surface reaction SiF2I2(ads) → SiF2I(ads) + I(ads) on C49-TiSi2(021) with Si termination (lattice parameters a < c < b) | rev-vdW-DF2 | Si-I distance in the transition state (breaking bond): 2.70 Å | magnitude of the transition state's imaginary frequency (rigid slab): 60 cm-1 | net Bader charge on the adsorbate in the transition state: -0.28 e | zero-point correction to the forward barrier: -0.03 eV
*SiICH3 → *SiCH3 + *I on t-MoSi2(112) (tetragonal phase, Si-terminated) | rev-vdW-DF2 (remark: the saddle is mainly another motion than the bond's breaking) | Si-I distance in the transition state (breaking bond): 2.62 Å | magnitude of the transition state's imaginary frequency (rigid slab): 13 cm-1 | net Bader charge on the adsorbate in the transition state: -0.10 e | zero-point correction to the forward barrier: -0.01 eV
I loss from SiIOCH(CH2N(CH3)2)(CH3)* to give SiOCH(CH2N(CH3)2)(CH3)* + I* on the Ni-terminated (100) facet of δ-Ni2Si (axis order b < a < c) | rev-vdW-DF2 (remark: the saddle is mainly another motion than the bond's breaking) | Si-I distance in the transition state (breaking bond): 2.76 Å | magnitude of the transition state's imaginary frequency (rigid slab): 22 cm-1 | net Bader charge on the adsorbate in the transition state: 0.27 e | zero-point correction to the forward barrier: -0.02 eV
the reaction SiI2CH2CHCH2* → SiICH2CHCH2* + I* on Ni/Si-terminated NiSi(010) (axes b < a < c) | rev-vdW-DF2 | Si-I distance in the transition state (breaking bond): 2.77 Å | magnitude of the transition state's imaginary frequency (rigid slab): 7 cm-1 | net Bader charge on the adsorbate in the transition state: -1.15 e | zero-point correction to the forward barrier: 0.00 eV
SiI3OC(CH3)(CHC(CH3)(O))* → SiI2OC(CH3)(CHC(CH3)(O))* + I* on Si-terminated NiSi2(111) | rev-vdW-DF2 | Si-I distance in the transition state (breaking bond): 2.86 Å | magnitude of the transition state's imaginary frequency (rigid slab): 52 cm-1 | net Bader charge on the adsorbate in the transition state: -1.65 e | zero-point correction to the forward barrier: -0.04 eV
the reaction SiBr2I* → SiBr2* + I* on Si-terminated tetragonal WSi2(112) | rev-vdW-DF2 | Si-I distance in the transition state (breaking bond): 3.03 Å | magnitude of the transition state's imaginary frequency (rigid slab): 21 cm-1 | net Bader charge on the adsorbate in the transition state: -0.49 e | zero-point correction to the forward barrier: -0.02 eV